Ge6 Pb1 Si5 (P3m1, No. 156) by DFT (PBEsol) => formation enthalpy 0.1 eV per atom
Co3 Rh1 (P$\bar{6}$m2, No. 187) by DFT (PBEsol) => formation enthalpy 0.1 eV per atom
PdNiSi2 (Pmm2) by DFT (PBEsol) => formation enthalpy -0.5 eV per atom
Al1 Ga1 N1 P1 (Pmm2, No. 25) by PET-MAD-S 1.6 (machine-learned potential) => formation enthalpy -0.6 eV per atom
ordered InP$_{0.2}$As$_{0.8}$ (R3m, No. 160) by r2SCAN+D3(BJ) (remark: doubtful: it includes the strain energy of another functional's geometry) => formation enthalpy -0.4 eV per atom
Ir1 Ni6 Pd1 Si8 (Pm, No. 6) by LAK (remark: doubtful: it includes the strain energy of another functional's geometry) => formation enthalpy -0.4 eV per atom
S1 Se1 Ti1 (P$\bar{3}$m1, No. 164) by DFT (LDA) (remark: doubtful: it includes the strain energy of another functional's geometry) => formation enthalpy -1.3 eV per atom
Ga6 Nb1 V1 (C2/m, No. 12) by DFT (PBE) => formation enthalpy -0.2 eV per atom
weberite-type Y$_{3}$TaO$_{7}$ (C222$_{1}$, No. 20) by MACE-MPA-0 (machine-learned potential) => formation enthalpy -3.6 eV per atom
ordered Zr$_{0.5}$Ti$_{0.5}$GeSi (F222, No. 22) by DFT (PBEsol) => formation enthalpy -0.6 eV per atom
Cr1 Ga1 O3 (R3c, No. 161) by DFT (r2SCAN) (remark: doubtful: it includes the strain energy of another functional's geometry) => formation enthalpy -2.2 eV per atom
CaAl2 (P6/mmm), started as P6/mmm by PET-MAD-S 1.6 (machine-learned potential) => formation enthalpy -0.3 eV per atom; vs lab value: CaAl2 (Fd-3m): formation enthalpy -100 kJ/mol
δ-hafnium mononitride by RPBE => formation enthalpy -1.5 eV per atom; vs lab value: formation enthalpy -88.24 kcal/mol (cubic)
Bi1 Pt6 Sb1 (I4mm, No. 107) by DFT (r2SCAN) (remark: doubtful: it includes the strain energy of another functional's geometry) => formation enthalpy -0.1 eV per atom
Co3 Ga2 Sn2 (Cm, No. 8) by DFT (LDA) (remark: doubtful: it includes the strain energy of another functional's geometry) => formation enthalpy -0.1 eV per atom
Co1 Cu1 Ge1 Si1 (Pm, No. 6) by MACE-MPA-0 (machine-learned potential) => formation enthalpy -0.2 eV per atom